amorphous SiO2 with 4.1 OH per nm², N atom (in a molecule with no bond to the surface; bonded to 2 C and Si; accepting an H bond from O) of intact adsorbed SiH2(NEt2)2, coverage 0.69 per nm² / PBEsol ΔSCF on r²SCAN+rVV10 geometries (remark: not checked against measurements; one small patch, and a learned potential made the glass; the surface is metastable, as it has a lower form) / core-level N 1s binding-energy shift (relative to N bonded to 2 C and Si in gaseous SiH2(NEt2)2): 0.31 eV